First-principles data

step CH3CH2OH* → CH2CH2OH* + H* on DMBD-precovered Ru(0001) (1.3 DMBD/nm²), 1.59 nm² cell, dmbd: 2,3-dimethylbutadiene by rev-vdW-DF2 (remark: not checked against measurements) -> reaction energy (each species adsorbed separately) -0.12 eV
decomposition of surface-bound HCOOH to surface-bound COOH and H on Rh(111) with 3.0 coadsorbed CH2CHCH2 per nm², slab area 1.01 × 10⁻¹⁴ cm² per cell by optB88-vdW//rev-vdW-DF2 (remark: not checked against measurements) -> reaction energy (each species adsorbed separately) -0.61 eV
the reaction AlH(N(CH3)2)* → Al(N(CH3)2)* + H* on Al-terminated D023-ZrAl3(110) by RPBE//rev-vdW-DF2 (remark: this method puts whole depositions too far uphill) -> reaction energy (each species adsorbed separately) 0.27 eV
breakdown of SiH(CH3)3 already adsorbed on copper (111) into SiH(CH3)2* and CH3* by rev-vdW-DF2 (remark: not checked against measurements) -> reaction energy (each species adsorbed separately) 0.53 eV
otherwise H-covered Ge(001)-2×1, reaction BCl2* + H* → BCl* + HCl(g) (elimination from an adsorbed fragment; the group's Cl leaves with the other site's H, and its B atom bonds to that site) at neighbouring atoms of two dimers in one row (Ge-BCl2 and Ge-H), 2.56 nm² cell by rev-vdW-DF2//r²SCAN+rVV10 (remark: not checked against measurements) -> reaction energy (to the separated products) 1.99 eV, reaction energy (to the adsorbed products, before desorption) 1.79 eV, desorption energy of the gaseous product 0.20 eV
dissociation of adsorbed CH3C(CH3)N into adsorbed CH3C(CH2)N and H on Ni/Si-terminated NiSi(010) (b < a < c setting) by optB88-vdW//rev-vdW-DF2 (remark: not checked against measurements) -> reaction energy (each species adsorbed separately) -0.12 eV
the reaction Si3H8* → SiH3SiH2* + SiH3* on Si-terminated TaSi2(10-12) precovered with 7.9 CH3 per nm², 1.53 nm² cell by optB88-vdW//rev-vdW-DF2 (remark: not checked against measurements; the surface itself rearranges; the layer rearranges into a lower form than its reference; an adsorbed state may be short-lived; it may split as it lands; the layer rearranges into a higher form than its reference, and a lower one may exist; the layer has a lower arrangement that the search missed) -> reaction energy (each species adsorbed separately) -0.61 eV
a-GeS2, reaction S-S + NH3 → S-NH2 + H-S of one molecule with one S-S bond, lowest of all such bonds tested by PBE0-D3(BJ) on r²SCAN+rVV10 geometries (remark: the same calculation in r2SCAN+rVV10 missed its lab check on reaction energies; a learned potential made the glass) -> reaction energy (from the free gas and the empty glass, negative if favourable) -0.48 eV
Si32P4O74 supercell representing PSG with Si/P = 8, reaction P-O + H2S → P-SH + H-O of one molecule with one P-O bond, lowest of all such bonds tested by r²SCAN on r²SCAN+rVV10 geometries (remark: the same calculation in r2SCAN+rVV10 missed its lab check on reaction energies; the glass is a bond-switching model) -> reaction energy (from the free gas and the empty glass, negative if favourable) 0.14 eV
surface reaction cyclo[C(CH3)CH2CH2CH2CH2](ads) → cyclo[C(CH3)CH2CH2CH2CH](ads) + H(ads) on Ir(100) by optB88-vdW//rev-vdW-DF2 (remark: not checked against measurements) -> reaction energy (each species adsorbed separately) -0.65 eV
SiH2Cl2* → SiH2Cl* + Cl* on Br-precovered, Si-terminated NbSi2(10-12) (6.5 Br/nm²), slab area 1.53 × 10⁻¹⁴ cm² per cell by r²SCAN+rVV10//rev-vdW-DF2 (remark: not checked against measurements; the surface itself rearranges; an adsorbed state may be short-lived) -> reaction energy (each species adsorbed separately) 0.55 eV
hydroxylated monoclinic ZrO2 (-111) with a bridging OH density of 4.5 nm⁻², reaction O-H* + AlMe2(OiPr) → O-AlMe(OiPr)* + CH4 (first ligand exchange), simulation box cross-sectional area: 1.33 nm2 by r²SCAN+rVV10 (remark: not checked against measurements) -> reaction energy (from the separated reactants to the separated products) -4.06 eV, reaction energy (from the separated reactants to the separated products, at the best site found) -4.13 eV, reaction energy (from the separated reactants to the adsorbed products, before desorption) -4.19 eV, desorption energy of the gaseous product 0.13 eV